Simulation summary

r2SCAN+rVV10 gives a surface Hf atom (bonded to 4 F and O, and to 2 O of the adsorbate; 0.3 Å above the adsorbate-free surface's top heavy atom) beside intact adsorbed Si(OEt)4 on surface-fluorinated (-111)-oriented monoclinic HfO2 (fluorine areal density 18.3 nm⁻²) (at a coverage of 0.76/nm²) (remark: the surface is metastable, as it has a lower form; a bond of the surface opens) a length of the shortest hafnium–fluorine bond of 1.90 Å, a longest Hf-F bond distance of 2.17 Å, a bonded Hf–O distance of 2.16 Å, a minimum substrate–adsorbate bond length d(Hf–O) of 2.26 Å and a Hf-O bond length to adsorbate (max) of 2.28 Å.